Calculated properties

According to DFT (PBE), NRuTa (P4/nmm) has a density of states within about 0.2 eV of the Fermi energy of 0.726 states/eV per atom.